Ir(Ti) Σ11 (113)/[11̄0] symmetric tilt grain boundary, fcc Ir host with Ti at the boundary, 0.86 nm² per solute atom; DFT (PBEsol) (remark: the same calculation in r2SCAN missed its lab check); segregation energy from a substitutional site in bulk Ir (negative if bound) (most stable site): 0.00 eV